alpha-quartz silica, P_Si-B_Si, charge +1, C1 symmetry, local vibrational mode: the 2nd highest of 2, in a phonon gap; PBEsol at r²SCAN's lattice (remark: its lab check passed, but had no case like this); ν_harm: 989 1/cm
NH2/NH-terminated β-Si3N4(0001) (6.0 NH2 nm⁻², 6.0 NH nm⁻²), band of the rock of NH2 bonded to Si (the 2nd highest in wavenumber of 3 such; one mode per cell) at the reacting site after the step N-H* + Hf(NMe2)4 → N-Hf(NMe2)3* + HNMe2, cell area 1.5 nm²; r²SCAN+rVV10 (remark: such values missed their lab check in r2SCAN+rVV10; the product may have lower forms; less sure, as it couples to atoms that were held); ν̃_harm: 857 1/cm; harmonic wavenumber ν̃ of the deuterated analogue (D instead of H): 652 1/cm
hydroxylated monoclinic HfO2(-111), with 2.3 terminal OH and 2.3 bridging OH per nm², band of the bend of OH bonded to two Hf (the higher in wavenumber of 2 such; one mode per cell) at the reacting site after the step O-H* + SiMe2(NMe2)2 → O-SiMe2(NMe2)* + HNMe2, 1.3 nm² cell; DFT (PBEsol) (remark: such values missed their lab check in r2SCAN+rVV10; the product may have lower forms); ν̃_harm: 947 1/cm
otherwise bare Si(001)-2×1, band of the bend of SiH bonded to three Si (2 modes per cell) at the reacting site before the step H* + Cl* → HCl(g) (at neighbouring atoms of two dimers in one row (Si-H and Ge-Cl)), cell area 2.4 nm²; rev-vdW-DF2; intensity-weighted band centre (harmonic): 573 1/cm